PBE+D4 gives an I atom occupying a Se lattice site (ISe) (next to 3 Ga) in rhombohedral ordered In0.5Ga0.5Se (space group #160) (+2% biaxial strain in the (0001) plane (indexed on the ordered cell), 1 in 14) (remark: doubtful: it includes the strain energy of another functional's geometry) an energy of substitution of 0.8 eV.
DFT (PBEsol) gives a Se atom occupying a C lattice site (Se_C) (next to 6 Ti) in trigonal TiVRuC (space group #164) (1 of 8 replaced) an energy of substitution of 2.9 eV.
DFT (PBEsol) predicts that Cl substituting for S in CoSbS (space group P213) (1 in 8) has an energy of substitution of 1.0 eV.
DFT (r2SCAN) predicts that a S atom occupying a N lattice site (SN) in titanium nitride (1 of 16 replaced) (remark: doubtful: it includes the strain energy of another functional's geometry) has an energy of substitution of 3.1 eV.